First-principles data

PBEsol predicts that Ir2CeGe2 (100) [P4/nmm, No. 129] (4.2 Å slab) has a net spin moment of 0.00 Bohr magnetons per atom.
HSE12 predicts that the (100) surface of Sn2MnTe4 [C2/m] (13.5 Å film) has a net spin moment of 0.62 Bohr magnetons per atom.
HISS gives a 2D sheet of ULi2Br6 [P-31c, No. 163] (number of layers: 2) (remark: not the ground state) a net spin moment of 0.22 Bohr magnetons per atom.
HSE06 gives Al3Fe4 [I4/mmm, No. 139] a net spin moment of 1.50 Bohr magnetons per atom.
PBEsol predicts that Ag3Ni2PtO6 [C2/m, No. 12] has a net spin moment of 0.25 Bohr magnetons per atom.
PBEsol gives a (110)-oriented film of IrSr2 (t ≈ 8 Å, outermost Ir atoms replaced with Co) a net spin moment of 0.27 Bohr magnetons per atom.
HSE12 predicts that Al4Pd3Mn (110) [P4/mmm, No. 123] (4.2 Å slab) has a net spin moment of 0.48 Bohr magnetons per atom.
LDA gives AlCo2U2 (100) [P4/mbm, No. 127] (10.5 Å slab) a net spin moment of 0.31 Bohr magnetons per atom.